Simulation summary

Ruddlesden-Popper phase Ca4Zr3O10, coherently strained (001) film, biaxial ε∥ = -2%, P21/c symmetry by r2SCAN+rVV10 (remark: not checked against measurements; the Ruddlesden-Popper cell can't hold tilts that may lower it) => elastic strain energy relative to the stress-free state 223.5 meV per formula unit, mean in-plane stress σ∥ (tension positive) -6.1 GPa